DFT results

Mo(CO)6 adsorbed on a full inhibitor layer of butylphosphonic acid (bound by BuPO3H2 + OH* → PC4H10O3* + H2O; 3.4 per nm²), less one molecule per cell, on amorphous SiO2 with 4.1×10¹⁴ OH/cm² (1.45 nm² slab cell, gas phase at 10 Pa) was studied in transition-state theory on r2SCAN+rVV10 (remark: not checked against measurements; one patch of a glass that a learned potential made; the slab has a lower form; with estimated vibrations), where its log10 of the fractional coverage of physisorbed or chemisorbed intact molecules in equilibrium with the gas at 250 °C, not counting reactions equals -5.1.